Computed values

compound; space group; system; functional; remark; result
diamond cubic Si; -; Ir_Si, in the q = -1 charge state; DFT (r2SCAN); "such values missed their lab check; one k-point can split like atoms by about 0.3 eV; the frozen core may make Si's shifts 10 to 20% too large"; "initial-state Si 2p core-level binding-energy shift relative to the perfect crystal (single atom 2.3 Å from the defect center, lower value of the 2 inequivalent sites at that distance) -0.98 eV; initial-state ΔEB(Si 2p) w.r.t. perfect crystal (avg. of 3 atoms at r = 2.3 Å from defect center, higher-valued of 2 site types at this r) -0.29 eV; Si 2p ΔBE (initial state, defective minus perfect crystal, 3-atom average at 3.7 Å from the defect center) -0.37 eV; Si 2p ΔBE (initial state, defective minus perfect crystal, 6-atom average at 3.8 Å from the defect center) -0.25 eV; Si 2p ΔBE (initial state, defective minus perfect crystal, 3-atom average at 4.1 Å from the defect center) -0.46 eV"
4H-SiC; P63mc; N on C's site next to O on C's site, 4H polytype, charge +1, on the C site with 4 Si at 1.89 Å; DFT (r2SCAN); "such values missed their lab check; the frozen core may make Si's shifts 10 to 20% too large"; "ΔEB(Si 2p) w.r.t. perfect bulk (initial-state approx., 1 atom, 1.8 Å from defect center) 1.16 eV; Si 2p ΔBE (initial state, defective minus perfect crystal, 2-atom average at 2.2 Å from the defect center) 0.69 eV; Si 2p ΔBE (initial state, defective minus perfect crystal, 2-atom average at 2.5 Å from the defect center) 1.23 eV; ΔEB(Si 2p) w.r.t. perfect bulk (initial-state approx., 1 atom, 3.1 Å from defect center) 0.64 eV; ΔEB(Si 2p) w.r.t. perfect bulk (initial-state approx., 1 atom, 3.7 Å from defect center) 0.04 eV"